{"formula": "wurtzite MgTe", "case": "(0001) plane strained biaxially by -1.5%", "xc": "MACE-MPA-0+D3(BJ) (machine-learned potential)", "E(ε) − E(0) [meV per atom]": 3.479, "average in-plane stress (tensile positive) [GPa]": -1.155}
{"formula": "orthorhombic intermetallic PdNi", "sg": "Pmmn, orthorhombic", "xc": "SevenNet-l3i5 (machine-learned potential)", "bulk modulus K [GPa]": 183}
{"formula": "rhombohedral Hg2SbCl", "sg": "R3m, rhombohedral", "case": "fixed Hg2BiCl cell", "xc": "PBE", "average nearest-neighbor distance ⟨dNN⟩ [Å]": 2.858, "average of the 4 shortest interatomic distances from the Sb site [Å]": 2.840}
{"formula": "trigonal CaMg2PBi", "sg": "P3m1, trigonal", "case": "(11-20) plane strained biaxially by +1.2%", "xc": "GW (G0W0@LDA)", "calculated band gap [eV]": 0.89}
{"formula": "trigonal ordered Ge0.2Si0.8C", "sg": "P3m1, trigonal", "case": "(0001) plane strained biaxially by +0.5%", "xc": "PBEsol", "mean atomic volume [A^3/atom]": 10.7}
{"formula": "cubic intermetallic Fe3Ag", "sg": "Pm-3m, cubic", "xc": "PET-OMat-S (machine-learned potential)", "mean atomic volume [A^3/atom]": 13.4}
{"formula": "CaLuScTe2Se2", "sg": "P2/m", "xc": "revPBE", "hole conductivity effective mass (directional harmonic mean) [m_e]": 0.273}
{"formula": "orthorhombic Li2BiNbO6 (lithium bismuth niobium oxide)", "sg": "Amm2, orthorhombic", "xc": "AM05", "calculated band gap [eV]": 0.27}